Simulation summary

- monoclinic HfO2, lanthanum–lutetium defect pair (LaHf–LuHf), charge -1, spin 1/2, about C1 symmetry, nucleus: O with 3 Hf at 2.13 to 2.21 Å and 1 La at 2.43 Å, 4.45 Å from the atom with the most spin: HSE06 (remark: this charge is never the stable one) ¹⁷O isotropic hyperfine coupling constant -3.24 MHz, ¹⁷O anisotropic HFCC A_aniso (A∥ = A_iso + 2A_aniso) -2.04 MHz, ¹⁷O quadrupolar coupling constant CQ 0.97 MHz, EFG asymmetry (Vxx − Vyy)/Vzz 0.42, net spin within the atom's Voronoi cell 0.011 electrons, p contribution to the site's PAW-sphere spin magnetisation 0.010 electrons
- alpha-Al2O3, zinc–vacancy defect pair (ZnAl–VAl), charge -1, spin 3/2, about C1 symmetry, nucleus: O with 4 Al at 1.86 to 2.07 Å, 4.86 Å from the atom with the most spin: PBEsol on HSE06 geometries (remark: the ground state is unsure) ¹⁷O isotropic hyperfine coupling constant -8.12 MHz, ¹⁷O anisotropic HFCC A_aniso (A∥ = A_iso + 2A_aniso) -7.91 MHz, ¹⁷O quadrupolar coupling constant CQ 3.15 MHz, net spin within the atom's Voronoi cell 0.145 electrons